First-principles data

We ran PBEsol on IrNiSi (F-43m) and found that its electronic DOS in a window of about ±0.2 eV centered on the Fermi energy is 0.813 states/eV per atom and its average band velocity magnitude at E<sub>F</sub> is 3.632 10⁵ m/s.
We ran r2SCAN on Fe2SeTe (P4mm) and found that its electronic DOS in a window of about ±0.2 eV centered on the Fermi energy is 0.637 states/eV per atom, its average band velocity magnitude at E<sub>F</sub> is 3.536 10⁵ m/s, its spin polarization near E<sub>F</sub> is 34.20 % and its largest on-site spin moment is 2.534 μ_B.
We ran PBEsol on N<sub>2</sub>Se<sub>2</sub>VW (P4mm) (lattice fixed to that of SnWN<sub>2</sub>Se<sub>2</sub>) and found that its electronic DOS in a window of about ±0.2 eV centered on the Fermi energy is 0.440 states/eV per atom.
We ran PBE+U on CuF<sub>6</sub>Hf (P-1) (remark: doubtful: the run may have ended in a false, metastable or unconverged electronic or spin state) and found that its electronic DOS in a window of about ±0.2 eV centered on the Fermi energy is 0.756 states/eV per atom.
When Co<sub>3</sub>Ge<sub>2</sub>Hf<sub>3</sub>Si (P-6) is calculated with PBEsol, the electronic DOS in a window of about ±0.2 eV centered on the Fermi energy is 0.664 states/eV per atom, the spin polarization near E<sub>F</sub> is 0.45 % and the largest on-site spin moment is 0.094 μ_B.
When NbO<sub>6</sub>SnSrTi (F-43m) is calculated with WC, the electronic DOS in a window of about ±0.2 eV centered on the Fermi energy is 0.260 states/eV per atom.
We ran PBE on AsIn<sub>2</sub>N (P3m1) and found that its electronic DOS in a window of about ±0.2 eV centered on the Fermi energy is 0.196 states/eV per atom.
When As<sub>2</sub>Co<sub>2</sub>K (I4/mmm) is calculated with PBEsol, the electronic DOS in a window of about ±0.2 eV centered on the Fermi energy is 0.445 states/eV per atom.
When FeNiPd (Imm2) (uniaxial strain ∥ [010]: -1%) is calculated with PBEsol, the electronic DOS in a window of about ±0.2 eV centered on the Fermi energy is 0.720 states/eV per atom, the average band velocity magnitude at E<sub>F</sub> is 3.727 10⁵ m/s, the spin polarization near E<sub>F</sub> is -56.70 %, the largest on-site spin moment is 2.858 μ_B, the energy relative to the unstrained structure is 0.337 meV per atom and the stress along the uniaxial loading direction (positive for tension) is -0.835 GPa.
We ran PBEsol on CHfN<sub>3</sub>Zr<sub>3</sub> (P3m1) ([1-100], [0001] shear strain component = +0.75%) and found that its electronic DOS in a window of about ±0.2 eV centered on the Fermi energy is 0.265 states/eV per atom, its energy relative to the unstrained structure is 0.269 meV per atom and its shear stress is 0.956 GPa.
When BaZrO2 (R3m) (-3% uniaxial strain along [0001]) is calculated with rev-vdW-DF2 (remark: doubtful), the electronic DOS in a window of about ±0.2 eV centered on the Fermi energy is 0.365 states/eV per atom.
We ran LDA on Ti2VCo3 (P3m1) (at 6 GPa) and found that its electronic DOS in a window of about ±0.2 eV centered on the Fermi energy is 1.238 states/eV per atom, its spin polarization near E<sub>F</sub> is -4.43 % and its largest on-site spin moment is 0.471 μ_B.
When C<sub>5</sub>NbTa<sub>4</sub> (C2/m) is calculated with LDA, the electronic DOS in a window of about ±0.2 eV centered on the Fermi energy is 0.323 states/eV per atom.
When AuCuSn<sub>2</sub> (P-3m1) (uniaxial strain ∥ [0001]: +1.2%) is calculated with r²SCAN+D3(BJ), the electronic DOS in a window of about ±0.2 eV centered on the Fermi energy is 0.307 states/eV per atom and the average band velocity magnitude at E<sub>F</sub> is 12.04 10⁵ m/s.
We ran PBE on FeB-type SiTi (Pnma) (uniaxial strain ∥ [010]: -3.6%, transverse dimensions constant) and found that its electronic DOS in a window of about ±0.2 eV centered on the Fermi energy is 0.337 states/eV per atom, its energy relative to the unstrained structure is 17.88 meV per atom and its stress along the uniaxial loading direction (positive for tension) is -10.50 GPa.
When PtSi<sub>4</sub>Ti (Amm2) is calculated with r2SCAN, the electronic DOS in a window of about ±0.2 eV centered on the Fermi energy is 0.477 states/eV per atom.
When SiSn (I-4m2) is calculated with PBEsol, the electronic DOS in a window of about ±0.2 eV centered on the Fermi energy is 0.401 states/eV per atom and the average band velocity magnitude at E<sub>F</sub> is 12.58 10⁵ m/s.
When Hf<sub>4</sub>Nb (P-3m1) (external pressure of 2 GPa) is calculated with PBEsol, the electronic DOS in a window of about ±0.2 eV centered on the Fermi energy is 0.892 states/eV per atom.
When AgFe<sub>3</sub> (Pm-3m) is calculated with WC, the electronic DOS in a window of about ±0.2 eV centered on the Fermi energy is 1.005 states/eV per atom, the spin polarization near E<sub>F</sub> is -57.51 % and the largest on-site spin moment is 2.519 μ_B.
When Hg (P6/mmm) is calculated with r2SCAN, the electronic DOS in a window of about ±0.2 eV centered on the Fermi energy is 0.161 states/eV per atom and the average band velocity magnitude at E<sub>F</sub> is 11.57 10⁵ m/s.
We ran AM05 on CaIrO<sub>2</sub>S (P4/mmm) and found that its electronic DOS in a window of about ±0.2 eV centered on the Fermi energy is 0.743 states/eV per atom.
We ran PBE+D3(BJ) on Re<sub>2</sub>S<sub>3</sub>Se (P3m1) (external pressure of 1.5 GPa) and found that its electronic DOS in a window of about ±0.2 eV centered on the Fermi energy is 0.753 states/eV per atom.
When body-centered cubic Nb is calculated with r2SCAN, the electronic DOS in a window of about ±0.2 eV centered on the Fermi energy is 1.441 states/eV per atom and the average band velocity magnitude at E<sub>F</sub> is 5.879 10⁵ m/s.
We ran PBEsol on IrPtO4 (P-3m1) and found that its electronic DOS in a window of about ±0.2 eV centered on the Fermi energy is 0.435 states/eV per atom.
When LuAg2 (I4/mmm) is calculated with r2SCAN, the electronic DOS in a window of about ±0.2 eV centered on the Fermi energy is 0.349 states/eV per atom and the average band velocity magnitude at E<sub>F</sub> is 6.740 10⁵ m/s.
When GePd<sub>2</sub> (P6<sub>3</sub>/mmc) is calculated with r2SCAN, the electronic DOS in a window of about ±0.2 eV centered on the Fermi energy is 0.484 states/eV per atom.
When NaRu<sub>3</sub>Si<sub>2</sub> (P6/mmm) is calculated with PW91, the electronic DOS in a window of about ±0.2 eV centered on the Fermi energy is 0.959 states/eV per atom, the spin polarization near E<sub>F</sub> is -7.28 % and the largest on-site spin moment is 0.484 μ_B.
We ran LDA on CTi (Fm-3m) (lattice fixed to that of HfC) and found that its electronic DOS in a window of about ±0.2 eV centered on the Fermi energy is 0.180 states/eV per atom and its average band velocity magnitude at E<sub>F</sub> is 5.171 10⁵ m/s.
We ran LDA on C15 Ir<sub>2</sub>La (uniaxial strain ∥ [110]: -1.2%) and found that its electronic DOS in a window of about ±0.2 eV centered on the Fermi energy is 0.560 states/eV per atom.
We ran PBEsol on MoP<sub>3</sub>TaW (Amm2) and found that its electronic DOS in a window of about ±0.2 eV centered on the Fermi energy is 0.427 states/eV per atom.
When CoTi2 (Fm-3m) is calculated with PBE, the electronic DOS in a window of about ±0.2 eV centered on the Fermi energy is 0.984 states/eV per atom, the average band velocity magnitude at E<sub>F</sub> is 2.979 10⁵ m/s, the isotropic shear modulus μ (Hill approximation) is 14.49 GPa, the VRH-averaged elastic modulus E is 41.92 GPa, the C11 is 216.0 GPa and the C12 is 88.88 GPa.
We ran r2SCAN on CGe<sub>2</sub>Si (P-4m2) ((001) in-plane biaxial strain of +1%) and found that its electronic DOS in a window of about ±0.2 eV centered on the Fermi energy is 0.046 states/eV per atom.